Computed values

We ran MEAM (force field) on the rhombohedral NiPt (10-10) surface (R-3m) (3.9-Å-thick slab) and found that its surface energy σ is 1.79 J m-2.
We ran PBE+D3(BJ) on the orthorhombic Ga2AlSbAs2 (100) surface (Imm2) (8.3-Å-thick slab) (remark: doubtful: it includes the strain energy of another functional's geometry) and found that its surface energy σ is 0.77 J m-2.
We ran DFT-PBE on the tetragonal AgReO4 (001) surface (I4_1/a) (8.7-Å-thick slab) and found that its surface energy σ is 0.15 J m-2.
We ran rigid-ion Morse (force field) on the orthorhombic ordered Ge0.5Si0.5O2 (100) surface (Pmn2_1) (4.2-Å-thick slab) and found that its surface energy σ is 2.67 J m-2.
We ran DFT-PBEsol on the trigonal LiAuSn2 (10-10) surface (P-3m1) (7.5-Å-thick slab) and found that its surface energy σ is 0.65 J m-2.
We ran DFT-PBEsol on the (110) surface of L10 CoPt (P4/mmm) (7.5 Å film) and found that its surface energy σ is 2.57 J m-2.
We ran DFT-PBE on the (11-20) surface of TiNbC (P3m1) (7.7 Å film) and found that its surface energy σ is 2.72 J m-2.
When the orthorhombic NbWO4 (010) surface (Cmmm) (7.0-Å-thick slab) is calculated with DFT (LDA) (remark: doubtful: it includes the strain energy of another functional's geometry), the surface energy σ is 1.46 J m-2.
We ran PET-MAD-S 1.6+D3(BJ) (machine-learned potential) on the monoclinic NaCuO2 (010) surface (C2/m) (8.3-Å-thick slab) and found that its surface energy σ is 2.48 J m-2.
When the (001) facet of rutile (TiO2) (5.9-Å-thick slab) is calculated with DFT (LDA) (remark: doubtful: it includes the strain energy of another functional's geometry), the surface energy σ is 1.41 J m-2. As measured, TiO2 (rutile, P42/mnm) has a mean surface energy of 2.2 J/m² (anhydrous surface).
We ran DFT-PBE on the monoclinic ZnSnO3 (001) surface (C2/m) (12.0-Å-thick slab) and found that its surface energy σ is 0.57 J m-2.
We ran DFT-PBEsol on the orthorhombic TaWMo (100) surface (Fmm2) (4.8-Å-thick slab) and found that its surface energy σ is 3.77 J m-2.
When the wurtzite CdS (10-10) surface (P6_3mc) (10.7-Å-thick slab) is calculated with PBE+D3(BJ), the surface energy σ is 0.53 J m-2.
We ran PET-OMat-S (machine-learned potential) on the orthorhombic ordered AlP0.4As0.6 (100) surface (Imm2) (5.9-Å-thick slab) and found that its surface energy σ is 0.81 J m-2.
When the hexagonal Zr2AlN (10-10) surface (P6_3/mmc) (5.6-Å-thick slab) is calculated with AM05 (remark: doubtful: it includes the strain energy of another functional's geometry), the surface energy σ is 2.25 J m-2.
We ran DFT-PBEsol on the cubic ReSTe (001) surface (F-43m) (10.0-Å-thick slab) and found that its surface energy σ is 0.65 J m-2.
We ran DFT (LDA) on the beta-Ga2O3 (001) surface (C2/m) (11.4-Å-thick slab) (remark: doubtful: it includes the strain energy of another functional's geometry) and found that its surface energy σ is 1.43 J m-2.
When the ferroelectric NaNO2 (100) surface (8.9-Å-thick slab) is calculated with PET-OMat-S+D3(BJ) (machine-learned potential), the surface energy σ is 0.34 J m-2.
We ran PET-OMat-S (machine-learned potential) on the (010) surface of FeCoNi (Imm2) (3.5 Å film) and found that its surface energy σ is 2.49 J m-2.
We ran DFT-PBE on the hexagonal HfN (10-10) surface (P6_3/mmc) (8.1-Å-thick slab) (remark: doubtful: it includes the strain energy of another functional's geometry) and found that its surface energy σ is 2.20 J m-2.
When the orthorhombic ZrO2 (100) surface (Pca2_1) (10.6-Å-thick slab) is calculated with BLYP (remark: doubtful: it includes the strain energy of another functional's geometry), the surface energy σ is 0.81 J m-2. In experiments on ZrO2 (phase not stated), the mean surface energy is 0.6 J/m².
We ran DFT (LDA) on the rhombohedral ordered In0.5Al0.5Bi (11-20) surface (R-3m) (8.5-Å-thick slab) (remark: doubtful: it includes the strain energy of another functional's geometry) and found that its surface energy σ is 0.55 J m-2.
We ran PET-OMat-S (machine-learned potential) on the trigonal PdNiSeTe (11-20) surface (P3m1) (4.0-Å-thick slab) and found that its surface energy σ is 0.29 J m-2.
When the tetragonal BaAl4 (100) surface (I4/mmm) (9.0-Å-thick slab) is calculated with DFT (r2SCAN), the surface energy σ is 0.85 J m-2.
We ran EAM (force field) on the monoclinic NiAgCu4 (010) surface (Cm) (7.4-Å-thick slab) and found that its surface energy σ is 1.46 J m-2.
We ran EAM (force field) on the orthorhombic TiFe3Co2 (100) surface (Cmmm) (6.0-Å-thick slab) and found that its surface energy σ is 1.76 J m-2.
We ran EAM (force field) on the monoclinic Ta2WMo2 (010) surface (Cm) (4.5-Å-thick slab) and found that its surface energy σ is 2.18 J m-2.
When the D019 Fe3Ga (0001) surface (8.2-Å-thick slab) is calculated with DFT (r2SCAN) (remark: doubtful: it includes the strain energy of another functional's geometry), the surface energy σ is 1.83 J m-2.
When the beta-NaFeO2-type ZnGeN2 (100) surface (5.5-Å-thick slab) is calculated with DFT-PBEsol, the surface energy σ is 1.58 J m-2.
We ran DFT-PBE on the monoclinic TaMnSi4 (100) surface (C2/m) (3.9-Å-thick slab) and found that its surface energy σ is 1.76 J m-2.
When the (010) surface of Tl2BiSbSe4 (C2/m) (8.4 Å film) is calculated with DFT (LDA) (remark: doubtful: it includes the strain energy of another functional's geometry), the surface energy σ is 0.40 J m-2.
We ran EAM (force field) on the orthorhombic Al2Cu (110) surface (Immm) (6.8-Å-thick slab) and found that its surface energy σ is 1.17 J m-2.